Q: What does harmonic transition-state theory on optB88-vdW//rev-vdW-DF2 give for cleavage of adsorbed SiO into coadsorbed O and Si on an Ru(0001) surface with a preexisting Si coverage of 15.7 nm⁻² (1.02 nm² cell) (remark: the same calculation in rev-vdW-DF2 missed its lab check on clean surfaces' barriers; the layer is metastable; a lower path, on which other bonds change too, may exist; no saddle was found on the path)?
A: The log10 of the rate constant of the forward reaction in s⁻¹ at 200 °C is 4.1, the log10 of the rate constant of the forward reaction in s⁻¹ at 300 °C is 5.8, the log10 of the rate constant of the forward reaction in s⁻¹ at 400 °C is 7.1, the log10 k_b (s⁻¹ per site, unit coverages) at 300 °C is 8.1 and the log10 of the probability of reaction per surface impingement from the gas at 300 °C is 0.0.

Q: What does harmonic transition-state theory on r²SCAN+rVV10//rev-vdW-DF2 give for the reaction MoCp(NO)* → Mo(NO)* + (Cp)* on Mo(321) (remark: the same calculation in rev-vdW-DF2 missed its lab check on barriers; DFT didn't follow the whole path)?
A: The log10 of the rate constant of the forward reaction in s⁻¹ at 200 °C is 3.2, the log10 of the rate constant of the forward reaction in s⁻¹ at 300 °C is 5.1 and the log10 of the rate constant of the forward reaction in s⁻¹ at 400 °C is 6.4.

Q: What does harmonic transition-state theory on RPBE//rev-vdW-DF2 give for the reaction acac* → CH3CCHC(CH3)O* + O* on Si-terminated CoSi2(111) (acac: acetylacetonate)?
A: The log10 of the rate constant of the forward reaction in s⁻¹ at 200 °C is 3.9, the log10 of the rate constant of the forward reaction in s⁻¹ at 300 °C is 5.2, the log10 of the rate constant of the forward reaction in s⁻¹ at 400 °C is 6.1 and the log10 k_b (s⁻¹ per site, unit coverages) at 300 °C is 7.5.

Task: estimate the harmonic transition-state theory on optB88-vdW//rev-vdW-DF2 result for formation of cyclo[CH2CH2CH2CH2CH2CH2CHCH]* and H* from cyclo[CH2CH2CH2CH2CH2CH2CH2CH]* on the IrAl(110) facet with Al/Ir termination (remark: the same calculation in rev-vdW-DF2 missed its lab check on barriers).
Answer: log10 of the rate constant of the forward reaction in s⁻¹ at 200 °C 7.2, log10 of the rate constant of the forward reaction in s⁻¹ at 300 °C 8.3, log10 of the rate constant of the forward reaction in s⁻¹ at 400 °C 9.1 and log10 k_b (s⁻¹ per site, unit coverages) at 300 °C 1.1

Task: estimate the harmonic transition-state theory on optB88-vdW//rev-vdW-DF2 result for the reaction SiH2* → SiH* + H* on Si-terminated C49-TiSi2(021) (axes a < c < b) (remark: the same calculation in rev-vdW-DF2 missed its lab check on barriers).
Answer: log10 of the rate constant of the forward reaction in s⁻¹ at 200 °C 10.8, log10 of the rate constant of the forward reaction in s⁻¹ at 300 °C 11.3, log10 of the rate constant of the forward reaction in s⁻¹ at 400 °C 11.6 and log10 k_b (s⁻¹ per site, unit coverages) at 300 °C 7.2

Q: What does harmonic transition-state theory on RPBE//rev-vdW-DF2 give for the formation of Al(N(CH3)2)3Cl* and Ta(CH3)3Cl* from Al(N(CH3)2)3* and Ta(CH3)3Cl2* on the Al termination of Al3Ta(110) (remark: an adsorbed state has a lower form, perhaps behind a barrier)?
A: The 200 °C forward rate constant per site at unit coverages, log10(k/s⁻¹) is -7.2, the 300 °C forward rate constant per site at unit coverages, log10(k/s⁻¹) is -4.3 and the 400 °C forward rate constant per site at unit coverages, log10(k/s⁻¹) is -2.2.

Task: estimate the harmonic transition-state theory on RPBE//rev-vdW-DF2 result for the dissociation of adsorbed CH3C(O)O into adsorbed CH3CO and O on Ir(111).
Answer: log10 of the rate constant of the forward reaction in s⁻¹ at 200 °C -5.1, log10 of the rate constant of the forward reaction in s⁻¹ at 300 °C -2.0, log10 of the rate constant of the forward reaction in s⁻¹ at 400 °C 0.1 and log10 k_b (s⁻¹ per site, unit coverages) at 300 °C 2.7

Task: estimate the harmonic transition-state theory on rev-vdW-DF2 result for the reaction CH3C(CH2)(CH3)N* → CH3C(CH3)N* + CH2* on Si-terminated Mo3Si(110) (remark: this method missed its lab check on barriers).
Answer: log10 of the rate constant of the forward reaction in s⁻¹ at 200 °C -0.7, log10 of the rate constant of the forward reaction in s⁻¹ at 300 °C 1.7, log10 of the rate constant of the forward reaction in s⁻¹ at 400 °C 3.4 and log10 k_b (s⁻¹ per site, unit coverages) at 300 °C 4.0

Task: estimate the harmonic transition-state theory on optB88-vdW//rev-vdW-DF2 result for the reaction BO* → B* + O* on Al-terminated θ-CuAl2(001) (remark: the same calculation in rev-vdW-DF2 missed its lab check on barriers).
Answer: log10 of the rate constant of the forward reaction in s⁻¹ at 200 °C 4.6, log10 of the rate constant of the forward reaction in s⁻¹ at 300 °C 6.0, log10 of the rate constant of the forward reaction in s⁻¹ at 400 °C 7.0 and log10 k_b (s⁻¹ per site, unit coverages) at 300 °C -0.3

Task: estimate the harmonic transition-state theory on RPBE//rev-vdW-DF2 result for the dissociation of adsorbed CH3CH(CH3)NC(CH3)(O)NCH(CH3)CH3 into adsorbed CH3CH(CH3)NC(CH3)(O)NC(CH3)CH3 and H on Co(0001).
Answer: log10 of the rate constant of the forward reaction in s⁻¹ at 200 °C 6.1, log10 of the rate constant of the forward reaction in s⁻¹ at 300 °C 7.3, log10 of the rate constant of the forward reaction in s⁻¹ at 400 °C 8.1 and log10 k_b (s⁻¹ per site, unit coverages) at 300 °C 1.1

Task: estimate the harmonic transition-state theory on r²SCAN+rVV10//rev-vdW-DF2 result for AlHCl2(a) → AlCl2(a) + H(a) on the Al-terminated (100) face of RuAl (remark: the same calculation in rev-vdW-DF2 missed its lab check on barriers).
Answer: log10 of the rate constant of the forward reaction in s⁻¹ at 200 °C -0.1, log10 of the rate constant of the forward reaction in s⁻¹ at 300 °C 2.3, log10 of the rate constant of the forward reaction in s⁻¹ at 400 °C 4.1, log10 k_b (s⁻¹ per site, unit coverages) at 300 °C 11.1 and log10 of the probability of reaction per surface impingement from the gas at 300 °C 0.0

Q: What does harmonic transition-state theory on RPBE//rev-vdW-DF2 give for the reaction Ta(HN(CH3)2)(N(CH3)2)2(NH2)* → Ta(N(CH3)2)2(NH2)* + HN(CH3)2* on N-terminated ε-TaN(10-11)?
A: The log10 of the rate constant of the forward reaction in s⁻¹ at 200 °C is 10.3, the log10 of the rate constant of the forward reaction in s⁻¹ at 300 °C is 10.8, the log10 of the rate constant of the forward reaction in s⁻¹ at 400 °C is 11.2 and the log10 k_b (s⁻¹ per site, unit coverages) at 300 °C is -5.8.